DFT results

Formula  Symmetry  Case  Theory  Remark  Displacement of Zn from the lattice site in charge state -2 [angstrom]
rutile MgF2  P42/mnm, tetragonal  Zn-on-Mg substitution  HSE06  this charge state isn't settled  0.92